DFT results

| Formula | Space group | Functional | Result |
|---|---|---|---|
| L10 PdAu | P4/mmm | PET-OMAD-S (machine-learned potential) | bulk modulus 177 GPa |
| MgCaO2 | R-3m | PBEsol | volume 11.4 Å³ per atom |